Simulation summary

* tetragonal ordered Zn₀.₂Cd₀.₈Se (I4̄): TPSSh computed band gap 1.51 eV
* monoclinic Cs₂H₂Te (C2/c), (010) in-plane biaxial strain of +2%, no out-of-plane cell relaxation: MS-PBEl (remark: doubtful) directionally averaged hole effective mass (harmonic mean) 3.037 mₑ
* orthorhombic Mo₂TaSnS₈ (Amm2): HSE06+D3(BJ) (remark: doubtful: it includes the strain energy of another functional's geometry) ΔH_f -0.68 eV per atom
* cubic Sr₂MnReO₆ (Fm3̄m), external pressure of 8 GPa: BEEF-vdW (remark: doubtful) volume 11.9 A^3/atom
* trigonal WSi₇C₈ (P3m1): HSE06 (remark: doubtful: it includes the strain energy of another functional's geometry) ΔH_f -0.14 eV per atom
* Ni4SnSiO8 (F-43m), spins parallel: r2SCANh magnetic moment 0.57 μ_B/atom
* ZrSnSe4, sheet, +1% biaxial strain in its plane: r2SCAN+rVV10 near-Fermi-level density of states (DOS, window half-width ≈ 0.2 eV) 0.122 states/eV per atom
* TiNbCo5Ni (Pmm2), on the lattice of TiNbCo5Al: LDA near-Fermi-level density of states (DOS, window half-width ≈ 0.2 eV) 1.175 states/eV per atom, electron spin polarization in an energy window around E_F -0.83 %, maximum local spin moment 0.079 μB
* monoclinic Cr₅NiTe₈ (P2/m), (001) biaxial strain, ε = -1%: MACE-MPA-0 (machine-learned potential) volume 23.7 A^3/atom
* Cr3WB4 (Pc), +1.2% biaxial strain in the (001) plane: PET-OMAD-S (machine-learned potential) volume 8.9 A^3/atom
* monoclinic TlSbF₄ (C2): SevenNet-0 (machine-learned potential) (remark: doubtful: it relaxed to a cell whose proportions differ from the given one's by over 8%) G_Hill 5.59 GPa, aggregate Young's modulus Y (VRH) 14.53 GPa, Voigt-Reuss-Hill Poisson ratio ν_VRH 0.298, v_L (polycrystal) 1.930 km s⁻¹, v_t (polycrystal) 1.035 km s⁻¹, Debye temperature from elastic wave velocities 124.1 K
* hexagonal CsLaS₂ (P6₃/mmc): r2SCAN single-crystal elastic constant C33 66.51 GPa, single-crystal elastic constant C44 19.02 GPa, Voigt-Reuss-Hill Poisson ratio ν_VRH 0.270, v_L (polycrystal) 3.977 km s⁻¹, v_t (polycrystal) 2.232 km s⁻¹, Debye temperature from elastic wave velocities 231.0 K
* triclinic C₇H₅Br₂NO₂ (P1̄), uniaxial [010] strain of +2%: M05-2X computed min. direct gap 6.499 eV
* trigonal FeGe₂C₆P₆ (P3̄), lattice parameters set to FePb₂C₆P₆ values: HSE06 computed min. direct gap 1.719 eV
* high-temperature tetragonal NbPO₅: r2SCAN ΔH_f -2.76 eV per atom
* trigonal ordered Ga₀.₇₅Al₀.₂₅Te₀.₂₅Se₀.₇₅ (P3m1): r2SCAN+D3(BJ) ΔH_f -0.61 eV per atom
* tetragonal K₂GaH₅ (P4/mmm): LDA ΔH_f -0.24 eV per atom
* trigonal Au₂In₂Sb (P3̄m1), (0001) biaxial strain, ε = +2%: LDA near-Fermi-level density of states (DOS, window half-width ≈ 0.2 eV) 0.415 states/eV per atom
* monoclinic FrAgCu₂S₂ (C2/c), ordered P1̄ structure: r2SCAN directionally averaged hole effective mass (harmonic mean) 0.734 mₑ, total energy with respect to the C2/m configuration with 67% unlike-atom pairs 1.473 meV/atom
* CuSiO3 (Pmma), -1.6% biaxial strain in the (001) plane: mBEEF (remark: not the ground state) magnetic moment 0.20 μ_B/atom
* monoclinic Co₂Pd₂Ni₃ (C2/m): EAM (force field) G_Hill 53.97 GPa, aggregate Young's modulus Y (VRH) 145.5 GPa, Voigt-Reuss-Hill Poisson ratio ν_VRH 0.348, v_L (polycrystal) 4.864 km s⁻¹, v_t (polycrystal) 2.347 km s⁻¹, Debye temperature from elastic wave velocities 340.5 K
* Ba2HgSe2F2 (P-4m2): PBEsol bulk modulus B 50 GPa
* orthorhombic Ni₅Ge (Cmmm): PET-OMat-S (machine-learned potential) frequency of the lowest Γ-point optical mode (negative values denote imaginary frequencies) 160.8 1/cm
* rhombohedral In₂NP (R3m): r2SCAN mass density 5.588 g/cm3, average nearest-neighbor distance ⟨d_NN⟩ 2.275 Å, cell length a 3.842 Å, lattice parameter c 19.16 Å, average P-site bond length (4 nearest neighbors) 2.483 Å
* cubic IrMn₇ (Fm3̄m), uniaxial [001] strain of +1%: PBEsol (remark: doubtful) electron spin polarization in an energy window around E_F 6.46 %
* LaF2I (R-3m), -3% biaxial strain in the (0001) plane: PET-OMAD-S+D3(BJ) (machine-learned potential) volume 20.2 A^3/atom
* hexagonal La₁₂CoAuIn₄ (P6̄2m): PET-OMat-S (machine-learned potential) bulk modulus B 37 GPa
* cubic WS₃ (Pm3̄m), uniaxial [111] strain of +0.5%: PBEsol (remark: doubtful: the k-mesh, or the interpolation on it, may be too coarse) strain energy per atom 0.126 meV/atom, σ (uniaxial, tension positive) 0.345 GPa
* tetragonal CrB (I41/amd), at 15 GPa: LDA near-Fermi-level density of states (DOS, window half-width ≈ 0.2 eV) 0.499 states/eV per atom
* hexagonal Bi₂Si₃O₉ (P6₃/m): HSE12 computed min. direct gap 5.588 eV
* ZrTi2PtSi4 (Pm): r2SCAN volume 16.1 A^3/atom
* Ti3SiO (Pm-3m): SevenNet-0 (machine-learned potential) G_Hill 52.48 GPa, aggregate Young's modulus Y (VRH) 135.4 GPa, single-crystal elastic constant C11 220.1 GPa, single-crystal elastic constant C12 50.96 GPa, single-crystal elastic constant C44 37.75 GPa, Voigt-Reuss-Hill Poisson ratio ν_VRH 0.290